Task: estimate the GGA-PBEsol result for IrNi3GeSi3 in Pm.
Answer: average of the 10 shortest interatomic distances from the Ir site 2.559 angstrom